With DFT (PBEsol), we obtain for Na<sub>2</sub>HfMoO<sub>6</sub> [#146] a formation energy per atom of -2.49 eV atom⁻¹.
With PET-OMat-S (machine-learned potential), we obtain for In5NAs4 [I-4m2] a lowest zone-centre optic mode frequency (negative when imaginary) of 39.97 cm-1.
Calculations on CuPt [P-6m2] (on the lattice of NiPt) with DFT-LDA (remark: doubtful) yield a DOS within ~0.2 eV of E<sub>F</sub> of 0.415 states/eV per atom.
Calculations on PbZnTe2 [P3m1] with vdW-DF-cx yield a calculated VBM–CBM gap of 0.39 eV.
With DFT (r2SCAN), we obtain for Al<sub>2</sub>NP [#156] a V/N of 14.9 A^3/atom.
Calculations on VTi<sub>3</sub>Si<sub>2</sub>Ge<sub>2</sub> [#6] with DFT (PBE) yield a formation energy per atom of -0.56 eV atom⁻¹.
Calculations on GaAl<sub>2</sub>N<sub>3</sub> [#164] with DFT (PBE) yield a V/N of 8.9 A^3/atom.
With PBEsol+D3(BJ), we obtain for Ga2AlSb3 [P3m1] a V/N of 28.2 A^3/atom.